Calculated properties

At the SevenNet-0 (machine-learned potential) level, Sc6SiGeC2 (space group Fm-3m) (-0.8% biaxial strain in the (001) plane) shows an energy relative to the unstrained cell of 1.431 meV/atom and a mean in-plane stress, positive in tension of -1.714 GPa.